First-principles data

r2SCAN-L predicts that ZrTl3Cd3 in R-3m (1 + 1 superlattice) has a density of states within about 0.4 eV of the Fermi energy of 0.366 states/eV per atom.

PBEsol predicts that PtNiLa2Ge4 in Amm2 (superlattice with 1/1 periodicity) has a density of states within about 0.4 eV of the Fermi energy of 0.420 states/eV per atom.

r2SCAN gives FeCo3Ga2 in Cmmm a density of states within about 0.4 eV of the Fermi energy of 0.538 states/eV per atom, a spin polarization near the Fermi level of -21.63 % and a maximum site-projected spin moment of 2.989 μB.

HSE06 gives Ir2NiPtCu6 in Pm a density of states within about 0.4 eV of the Fermi energy of 0.444 states/eV per atom.

HSE06 predicts that InAgSe2 in R3m has a density of states within about 0.4 eV of the Fermi energy of 0.101 states/eV per atom.

r2SCAN gives CaMgCu2 in P4/mmm a density of states within about 0.4 eV of the Fermi energy of 0.415 states/eV per atom.

TM gives cubic SnNb3 (remark: doubtful: the average over energy may be far from the value at the Fermi level itself, and can even change the other way) a density of states within about 0.4 eV of the Fermi energy of 1.170 states/eV per atom.

LDA gives W2CoIr in Pmma (2 + 2 superlattice) a density of states within about 0.4 eV of the Fermi energy of 0.806 states/eV per atom.

HSE06 gives WVO4 in Pmn21 (superlattice with 2/2 periodicity) a density of states within about 0.4 eV of the Fermi energy of 0.154 states/eV per atom, a spin polarization near the Fermi level of 31.75 % and a maximum site-projected spin moment of 1.501 μB.

HSE06 gives A15 Nb3Ge a density of states within about 0.4 eV of the Fermi energy of 0.925 states/eV per atom.

r2SCAN gives VNbZr2C2N2 in Pmm2 (superlattice with 1/1 periodicity) a density of states within about 0.4 eV of the Fermi energy of 0.389 states/eV per atom.

TASK gives Al2Zn2Y in P4/nmm a density of states within about 0.4 eV of the Fermi energy of 0.230 states/eV per atom.